Calculated properties

Within HSE06+D3(BJ), Ta2CSe2 (space group C2/m) is found to have a computed band gap E_g of 0.00 eV.